Simulation summary

LDA run on antipolar Pbca-Hf0.5Zr0.5O2 with 6.25% of the host cations replaced by silicon, εxx = εyy = +3% referred to the polar phase's (001) plane, this phase's own lowest-energy orientation, one SQS realization, Hf15Zr15Si2O64 (remark: not checked against measurements) finished: energy with respect to the monoclinic-phase film = 113.9 meV per formula unit
r²SCAN run on antipolar orthorhombic (Pbca) ZrO2 with Si on 6.25% of the cation sites, clamped to the polar phase's (001) plane at 0% biaxial strain, in its own lowest orientation, one quasi-random Zr30Si2O64 cell (remark: not checked against measurements) finished: energy with respect to the monoclinic-phase film = 56.5 meV per formula unit